crystal, system, functional, remark, "log10 of the rate of crossing the barrier in s⁻¹ (from the gas at 1 Torr, per free site, 25 °C)", "log10 of the rate of crossing the barrier in s⁻¹ (from the gas at 1 Torr, per free site, 250 °C)", "log10 of the rate of crossing the barrier in s⁻¹ (from the gas at 1 Torr, per free site, 600 °C)", "log10 of the rate constant of crossing the barrier in s⁻¹ (from the adsorbed state, 25 °C)", "log10 of the rate constant of crossing the barrier in s⁻¹ (from the adsorbed state, 250 °C)", "log10 of the rate constant of crossing the barrier in s⁻¹ (from the adsorbed state, 600 °C)"
α-cristobalite SiO2(101) slab terminated by 4.9 single Si–OH groups per nm² of surface, "etch step (*CH2)2(*O)SiF + HF(g) → (*CH2)2SiF2 + *OH (HF breaking the Si-O back bond; CH2 in place of two of the site's O neighbours), periodic slab with a lateral area of 1.63 nm²", transition-state theory on RPBE//r2SCAN+rVV10, r2SCAN+rVV10 missed its lab check on barriers, -25.5, -13.6, -7.2, -20.9, -6.7, 0.8